Calculated properties

Within r²SCAN, a Sc dopant on a Ge site (Sc<sub>Ge</sub>) in rutile GeO<sub>2</sub> (P4<sub>2</sub>/mnm) is found to have a Bader charge of the Sc atom (defect charge -1) of 2.13 e.
Within r²SCAN, a Ga atom (neighbours O at 1.82, 1.86, 1.88 and 1.97 Å; nearest metal Ga at 2.75 Å; 2.55 Å from the defect) at an O vacancy (charge +2; the missing O was bonded to 1 In and 2 Ga; nearest metals Ga at 2.4 Å, Ga at 2.6 Å, In at 2.6 Å, In at 3.0 Å and Ga at 3.1 Å) in amorphous In-Ga-O with In:Ga = 1:5 (remark: not checked against measurements; a learned potential made the glass; includes a lasting rearrangement of the glass; without the cell's charged background, about 0.2 eV higher per unit of positive charge; with the core hole its sign may differ) is found to have an initial-state Ga 1s binding-energy shift (relative to its element's mean in the defect-free film) of 0.60 eV and an initial-state Ga 1s binding-energy shift (relative to the same atom without the defect) of 0.59 eV.
Within HSE06, an N vacancy near the interface of SiO2 on Si3N4 (model 2) (4.9 Å into the amorphous Si3N4 from interface 2, at a site bonded to 3 Si) (remark: one site in one model; the carrier is trapped on other atoms nearby; its rebonding leaves an atom further out short of a bond; this method missed its lab check) is found to have an effective correlation energy U (charge +2) of -0.74 eV.
a Ge dangling bond (backed by two Si and one Ge) with added OH near the interface of SiO2 on relaxed Si0.5Ge0.5(001) (0.5 Å into the Si0.5Ge0.5 from interface 2) was studied in r²SCAN (remark: one site in one model; this method missed its lab check), where its O-H bond length (charge state 0) equals 0.964 Å, its harmonic O-H stretch wavenumber (charge state 0) equals 3782 cm-1, its anharmonic O-H stretch wavenumber (charge state 0) equals 3611 cm-1, its harmonic O-D stretch wavenumber (charge state 0) equals 2753 cm-1 and its anharmonic O-D stretch wavenumber (charge state 0) equals 2662 cm-1.
the exchange reaction C<sub>6</sub>H<sub>6</sub>O + [TaO(OH)<sub>4</sub>(H<sub>2</sub>O)]⁻ ⇌ H<sub>2</sub>O + [Ta(C<sub>6</sub>H<sub>5</sub>O)(OH)<sub>5</sub>]⁻ in aq. solution (ligand, in any protonation state: phenolate) was studied in ωB97M-V/C-PCM//B3LYP-D4 with no outer waters (remark: not checked against measurements, and ωB97M-V/SMD's mean absolute error on binding constants is 9.3 log units), where its log10 of the equilibrium constant at 25 °C equals 3.3.
The etch step (*Ge)2(*GeH)GeH + NF2(g) → (*Ge)2(*GeH)Ge• + NHF2(g) (NF2• taking H) on Ge(100)-2×1 with the dangling bond of every dimer atom saturated by one H (1.28 nm² cell) was studied in HSE06-D3(BJ)//r²SCAN+rVV10 (remark: this method missed its lab check on barriers; semilocal DFT tends to lower or remove radicals' barriers), where its activation barrier (from the adsorbed state) equals 0.37 eV, its transition-state energy (relative to the separated reactants) equals 0.25 eV, its reverse barrier (from the adsorbed products) equals 0.64 eV and its overall barrier (largest rise from any state to a later one, desorption included) equals 0.37 eV.
the reaction SiH2I* → SiH2* + I* on Sc/Si-terminated ScSi(010) (axes c < a < b) was studied in harmonic transition-state theory on optB88-vdW//rev-vdW-DF2 (remark: the same calculation in rev-vdW-DF2 missed its lab check on barriers; a bond is so stretched that an adsorbate may be little more than its pieces), where its log10 of the forward rate constant in s⁻¹ (200 °C) equals 11.7, its log10 of the forward rate constant in s⁻¹ (300 °C) equals 11.9 and its log10 of the forward rate constant in s⁻¹ (400 °C) equals 12.1.
Within HSE06-D3(BJ)//r²SCAN+rVV10, a neutral Al atom on In's site in clean InP(110) (1.47 nm² cell) (remark: r2SCAN+rVV10 missed its lab check) is found to have a segregation energy from the sixth atomic layer to the top atomic layer (negative if favourable) of 0.28 eV, a segregation energy from the sixth atomic layer to the second atomic layer (negative if favourable) of -0.06 eV, a segregation energy from the sixth atomic layer to the third atomic layer (negative if favourable) of -0.01 eV and a segregation energy from the sixth atomic layer to the fourth atomic layer (negative if favourable) of -0.01 eV.